Calculated properties

Q: What does HISS give for an O vacancy with added N near the interface of amorphous HfO2 on amorphous In2O3 (2.0 Å into the amorphous HfO2 from interface 1) (remark: one site in one model; shallow levels aren't counted; the passivant doesn't stay bonded at the defect; the defect moves or rebonds away from this site; includes a wider rearrangement of the stack; a more oxidized form may be more stable)?
A: The stable charge with the Fermi level at the VBM of amorphous In2O3 is 5 e and the stable charge with the Fermi level at the CBM of amorphous In2O3 is -1 e.